Within MS2, the MoNaO₃F (010) surface (space group P2₁/m) (7.4 Å film) (remark: doubtful: it includes the strain energy of another functional's geometry) is found to have a surface formation energy of 0.36 J/m².
Within r2SCAN+D3(BJ), Ga₅InSe₅S (space group Cm) is found to have a ΔE_f of -0.69 eV atom⁻¹.
Within r2SCAN+rVV10, the Pt₆FeV₂ (101̄0) surface (space group P6̄2m) (6.4 Å film) (remark: not the ground state) is found to have a magnetization M of 0.82 μB per atom.
Within r2SCAN+rVV10, a Fe dopant on a Si site (FeSi) in chalcopyrite CdSiAs₂ (25% Fe) is found to have a net spin magnetisation per cell of 4 Bohr magnetons and a highest spin moment of any atom of 3.320 Bohr magnetons.
Within PET-MAD-S 1.6 (machine-learned potential), Sr2ZnHg2Al (space group P-6m2) is found to have a ΔE_f of -0.41 eV atom⁻¹.
Within PET-MAD-S 1.6 (machine-learned potential), the ordered IrIn₀.₂Al₀.₈ (101) surface (space group P4/mmm) (8.8 Å film) is found to have a surface formation energy of 2.62 J/m².
A Sn dopant on an Al site (SnAl) (site 1 of 2) in ZrHf₂Al₄C₆ (space group R3̄m) (1 in 16) was studied in HISS, where its mean density of states in a window of roughly ±0.4 eV centred on E_F equals 0.055 states/eV per atom.
VScF₆ (space group Fm3̄m) was studied in DFT (LDA), where its mean density of states in a window of roughly ±0.4 eV centred on E_F equals 0.488 states/eV per atom, its spin polarisation near the Fermi level equals 100 % and its highest spin moment of any atom equals 1.962 Bohr magnetons.
Within MS1, a neutral Au vacancy (VAu) in InAuNiPd (space group Pmmm) (32-atom cell) is found to have a mean density of states in a window of roughly ±0.4 eV centred on E_F of 0.569 states/eV per atom.
the SnAuBa (100) surface (space group Imm2) (4.9 Å film) was studied in r2SCAN+SOC, where its E_vac − E_VBM equals 2.84 eV.
Within DFT (r2SCAN), ZrCuGe (space group I4/mmm) is found to have an a-axis lattice constant of 3.804 angstrom and a cell length c of 13.54 angstrom.
Within r2SCAN+rVV10, a Ni dopant on a Si site (NiSi) in Sc₅SiS₄ (space group I4/m) (1 in 4) is found to have a substitution energy of 1.10 eV.
The (001) surface of Ca8Mg2Rh (space group C2/m) (20.1 Å film) was studied in DFT (LDA) (remark: doubtful: it includes the strain energy of another functional's geometry), where its surface formation energy equals 0.65 J/m².
the IrNb₈ (100) surface (space group I4/mmm) (14.5 Å film) was studied in DFT-PBEsol, where its mean density of states in a window of roughly ±0.2 eV centred on E_F equals 1.037 states/eV per atom.
Within HISS, a sheet of AsSeCl (space group P63mc) (1 layer) is found to have a calculated band gap of 2.45 eV.
the InNaSe₂ (112̄0) surface (space group R3̄m) (7.9 Å film) was studied in LAK, where its electron affinity χ equals 3.23 eV.